Computed values

## indium arsenide, substitutional Co impurity at the In site (CoIn)
the study of a defect (r²SCAN+rVV10, against HSE06's band edges) results
defect formation energy E_f (E_F at midgap, most favorable chemical potentials): 1.47 eV

## Ca3Al3SbSi2O14 (space group P321, trigonal), Cu in an interstitial position (Cu_i)
the study of a defect (r²SCAN, against HSE06's band edges) results
defect formation energy E_f (E_F at midgap, most favorable chemical potentials): 2.09 eV
ΔE_f of the interstitial (E_F at mid-gap, μ of the pure element): 2.09 eV

## ZrO2 (space group Pca21), interstitial O
the study of a defect (r²SCAN, against HSE06's band edges) results
defect formation energy E_f (E_F at midgap, most favorable chemical potentials): 1.48 eV
ΔE_f of the interstitial (E_F at mid-gap, μ of the pure element): 0.38 eV

## tetragonal YOF (space group P4/nmm), Ca on Y's site
the study of a defect (r²SCAN, against HSE06's band edges, with one trapped carrier's self-interaction removed) results
defect formation energy E_f (E_F at midgap, most favorable chemical potentials): -0.28 eV

## BaMgO2 (space group P3121, trigonal), S in an interstitial position (S_i)
the study of a defect (r²SCAN, against HSE06's band edges) results
defect formation energy E_f (E_F at midgap, most favorable chemical potentials): 3.44 eV
ΔE_f of the interstitial (E_F at mid-gap, μ of the pure element): 1.64 eV

## Bi2Mo3O12 (space group P21/c), Au on Bi's site
the study of a defect (r²SCAN, against HSE06's band edges) results
defect formation energy E_f (E_F at midgap, most favorable chemical potentials): 2.82 eV

## Ag2CuPTe4 (space group I-4), interstitial Na
the study of a defect (r²SCAN+rVV10, against HSE06's band edges) results
defect formation energy E_f (E_F at midgap, most favorable chemical potentials): 1.04 eV
ΔE_f of the interstitial (E_F at mid-gap, μ of the pure element): -0.84 eV

## Mg2AsN3 (space group Cmc21, orthorhombic), Cl in an interstitial position (Cl_i)
the study of a defect (r²SCAN, against HSE06's band edges) results
defect formation energy E_f (E_F at midgap, most favorable chemical potentials): 6.22 eV
ΔE_f of the interstitial (E_F at mid-gap, μ of the pure element): 3.65 eV